Simulation summary

Q: What does transition-state theory on ωB97M-V//r2SCAN+rVV10 give for the reaction O-[C4H12NSi]* + AlMe3 → O-AlMe2* + [C4H12NSi]Me (AlMe3 = trimethylaluminium) at a full inhibitor layer of bis(dimethylamino)dimethylsilane (bound by SiMe2(NMe2)2 + H* → SiC4H12N* + C2H7N; 1.8 per nm²) on non-crystalline Al2O3 with 7.2 surface OH groups per square nanometer (1.11 nm² supercell, gas pressure 10 Pa) (remark: not checked against measurements; from a constrained structure, not a true saddle; one patch of a glass that a learned potential made; the slab has a lower form; with estimated vibrations)?
A: The log10(net TOF / s⁻¹) at 150 °C, without competing reactions is -9.4, the log10(net TOF / s⁻¹) at 250 °C, without competing reactions is -5.2 and the log10(net TOF / s⁻¹) at 350 °C, without competing reactions is -4.3.